DFT results

Within r2SCAN meta-GGA, the S-Sr pair (S<sub>O</sub>–Sr<sub>Hf</sub>) in monoclinic HfO<sub>2</sub> (space group P2<sub>1</sub>/c, No. 14) (global-minimum configuration found for each charge state) (remark: not checked against measurements) is found to have a relaxation volume ΔV<sub>rel</sub> of the 0 charge state of 15.0 Å3, a strain derivative of the formation energy in charge state 0 under tensile biaxial strain in the (001) plane of -394 meV/% and a slope of defect formation energy vs. axial tensile strain, uniaxial stress in the [100] direction, q = 0 of -127 meV/%.
The Mg-N pair (Mg<sub>Al</sub>–N<sub>O</sub>) in alpha-Al<sub>2</sub>O<sub>3</sub> (global-minimum configuration found for each charge state) was studied in HSE06 hybrid DFT (remark: not checked against measurements), where its relaxation volume ΔV<sub>rel</sub> of the 0 charge state equals 7.3 Å3.